r²SCAN+rVV10 run on CuCd2InS4 (I-42m) finished: volume = 22.9 Å³ per atom
r2SCAN meta-GGA run on Li3MgTaO5 (P-1) finished: energy above competing phases = -2 meV/atom